Crystal; Space group; Method; Remark; Highest phonon wavenumber at q = 0 (without LO–TO splitting) [cm-1]; measured
IrSbSe4; C2/m; r2SCAN+rVV10; without LO-TO splitting; 242; -
TbNi(SO4)(OH)3; P212121; r2SCAN+U; without LO-TO splitting; 3800; -
AgMn(SeO4)2; C2/m; r²SCAN; "has imaginary modes; without LO-TO splitting"; 933; -
PbTe2; Pnnm; r2SCAN+rVV10; without LO-TO splitting; 184; -
ZnNiAl4O8; R3m; r2SCAN+U; without LO-TO splitting; 782; -
Sr2MnTeO6; I4/m; r2SCAN+U; "has imaginary modes; without LO-TO splitting"; 686; -
hexagonal close-packed zinc; -; r²SCAN; without LO-TO splitting; 152; highest zone-centre phonon 4.57 THz (hcp, 80 K, Γ3+ mode)
Sr6ScAl(BO3)6; R-3; r²SCAN; without LO-TO splitting; 1338; -
LaNb2O6Cl; Pnma; r²SCAN; "has imaginary modes; without LO-TO splitting"; 907; -
PdGeF6; P-31c; r²SCAN; without LO-TO splitting; 669; -
InGaSiF6; P3m1; r²SCAN; without LO-TO splitting; 699; -
brannerite-type cobalt metavanadate; -; r2SCAN+U; without LO-TO splitting; 932; -
K2Cu2ThS4; C2/m; r²SCAN; without LO-TO splitting; 310; -
Ba2YAg5Se6; C2/m; r2SCAN+rVV10; without LO-TO splitting; 232; -
potassium tritelluride; Pnma; r2SCAN+rVV10; without LO-TO splitting; 160; -
Pt3Cd; Cmmm; r²SCAN; without LO-TO splitting; 198; -